Calculated properties

With DFT (LDA), we obtain for tetragonal Sc2 Y1 in #139 a heat of formation of 0.05 eV atom⁻¹.
Calculations on trigonal Ba3 Hf1 O9 Zr2 in #164 (+3.38% shear, axes [0001] and [11-20]) with DFT-PBEsol yield a total energy per atom referenced to zero strain of 5.788 meV/atom and a tangential stress of 3.777 GPa.
Calculations on orthorhombic Al1 La2 Si1 in #38 with DFT (r2SCAN) yield a density of states N(E) averaged over approximately E<sub>F</sub> ± 0.2 eV of 0.859 states/eV per atom, a ⟨v<sub>F</sub>⟩ of 2.653 10⁵ m/s, a Drude ħω_p (rms average over x, y and z) of 2.842 eV and a bulk resistivity × MFP, directional mean of 19.82 10⁻¹⁶ Ω m².
Calculations on tetragonal Al1 Au1 in #129 with hybrid DFT (HSE06) yield a volume of 16.7 Å³/atom.
Calculations on trigonal Al1 As3 Bi3 In5 in #156 ([11-20] axis strained uniaxially by -2%) with PET-OMat-S+D3(BJ) (machine-learned potential) yield a total energy per atom referenced to zero strain of 1.952 meV/atom and a uniaxial stress (tension positive) of -0.951 GPa.
Calculations on rhombohedral Br1 Cl2 Na1 in #166 with DFT (LDA) yield a conduction-band effective mass of 0.74 m₀.
With mBEEF, we obtain for rhombohedral C1 Ti3 in #167 a density of states N(E) averaged over approximately E<sub>F</sub> ± 0.2 eV of 0.745 states/eV per atom.
With DFT-PBEsol, we obtain for tetragonal PdO in P42/mmc (+1% uniaxial strain along [001]) a total energy per atom referenced to zero strain of 0.600 meV/atom and a uniaxial stress (tension positive) of 1.611 GPa.
With DFT-PBEsol, we obtain for tetragonal Ge1 La1 P1 Ru2 in #107 (+2% isotropic strain within the (001) plane) a lowest zone-center optical phonon frequency (negative if imaginary) of 109.6 cm⁻¹.
Calculations on In5PAsSb3 in Imm2 (at 1 GPa) with hybrid DFT (HSE06) yield a volume of 31.1 Å³/atom.
Calculations on trigonal Au2 La1 P2 Sr1 in #164 (at the lattice parameters of SrLaPt<sub>2</sub>P<sub>2</sub>) with PET-MAD-S 1.6 (machine-learned potential) yield a lowest zone-center optical phonon frequency (negative if imaginary) of 63.72 cm⁻¹.
Calculations on monoclinic Cu1 Ga1 Hg2 S1 Se3 in #8 with DFT-PBEsol yield a heat of formation of -0.34 eV atom⁻¹.
With hybrid DFT (HSE06), we obtain for MgCu2GeTeSe3 in Cm a calculated minimum direct band gap of 1.123 eV.
With PET-OMAD-S (machine-learned potential), we obtain for RbScO2 in P63/mmc (-2% uniaxial strain along [1-100]) (remark: without LO-TO splitting) a top zone-centre optical mode of 603 cm⁻¹.
Calculations on tetragonal Ag1 Ca3 In2 in #123 with hybrid DFT (HSE06) yield a lowest zone-center optical phonon frequency (negative if imaginary) of 57.36 cm⁻¹.
With PET-OMAD-S (machine-learned potential), we obtain for tetragonal Mo2 V5 in #139 (pressure: 10 GPa) (remark: without LO-TO splitting) a top zone-centre optical mode of 305 cm⁻¹.